A (10-10)-oriented film of TaCrGe (film thickness ~12 Å, plane indexed on the ordered lattice, Zr replacing the outermost Ta atoms) was studied in PBEsol, where its DOS within ~0.2 eV of E_F equals 0.759 states/eV per atom, its DOS spin polarization near E_F equals -7.85 % and its max. atomic spin moment m_s equals 1.762 Bohr magnetons.
Within HSE06, Mo5Ag2 (I4/mmm, No. 139) is found to have an E_form of 0.4 eV per atom.